{"compound": "gas-phase dissociation Ti(CF3)Cl3⁺ (rearranged) → TiCl3⁺ + CF3", "method": "ωB97M-V//ωB97X-D3(BJ)", "remark": "not checked against measurements", "fragmentation energy at 0 K [eV]": 0.92}